{"compound": "intermetallic Ba6PtAu2Zn", "space_group": "R3", "system": "neutral vacancy on the Au sublattice (V_Au) (next to 6 Ba and 1 Pt), calculated in a cell of 30 atoms", "method": "vdW-DF2", "density of states within about 0.4 eV of the Fermi level [states/eV per atom]": 0.865}
{"compound": "intermetallic Ba3Ca", "space_group": "P4/mmm", "system": "neutral vacancy on the Ba sublattice (V_Ba) (next to 12 Ba and 2 Ca), calculated in a cell of 32 atoms", "method": "r2SCAN meta-GGA", "density of states within about 0.4 eV of the Fermi level [states/eV per atom]": 1.522}